Formula; Space group; Case; Method; Remark; Result
Pd₂NiF₈; #12; (1 0 0) face, d_slab = 8.9 Å; SOGGA; "not the ground state; doubtful"; spin polarization around the Fermi energy -3.75 %
L12 VRh₃; -; copper substituting for vanadium, 1 out of 8; r²SCAN+SOC; -; substitution energy E_sub 1.76 eV